First-principles data

When PrAg2Al3 (P6/mmm) is calculated with phonons alone in r2SCAN, at 300 K, the electron MFP at 300 K from r²SCAN is 12.3 nm.

We ran phonons alone in r2SCAN, at 300 K on TbNiSi2 (Cmcm) and found that its electron MFP at 300 K from r²SCAN is 8.3 nm.

We ran phonons alone in r2SCAN, at 300 K on Zr2Si3 (Pmmn) and found that its electron MFP at 300 K from r²SCAN is 10.1 nm.

We ran phonons alone in r2SCAN, at 300 K on Sc₃ZrC₃O (Pm-3m) and found that its electron MFP at 300 K from r²SCAN is 8.5 nm.

We ran phonons alone in r2SCAN, at 300 K on Cu₇Ni₂Te₁₂ (P-31m) and found that its electron MFP at 300 K from r²SCAN is 2.0 nm.

When K₃Au₂ (P4₂/mnm) is calculated with phonons alone in r2SCAN, at 300 K, the electron MFP at 300 K from r²SCAN is 10.5 nm.

When Zr₃Sn (Pm-3m) is calculated with phonons alone in r2SCAN, at 300 K, the electron MFP at 300 K from r²SCAN is 2.6 nm.

We ran phonons alone in r2SCAN, at 300 K on CaY₄PtAu₉ (I4mm) and found that its electron MFP at 300 K from r²SCAN is 12.4 nm.